First-principles data

When a missing Se atom (v_Se) in tetragonal Ga₄SnSb₂Se (I4̄2m) is calculated with r²SCAN+rVV10 with HSE06 band edges, the zero phonon line (electron capture at charge -1) is 0.50 eV, the relaxation energy (electron capture at charge -1) is 0.60 eV, the mean phonon energy (electron capture at charge -1) is 7 meV, the lower bound on the Huang Rhys factor (electron capture at charge -1) is 85.8 and the classical barrier to nonradiative capture (electron capture at charge -1) is 0.00 eV.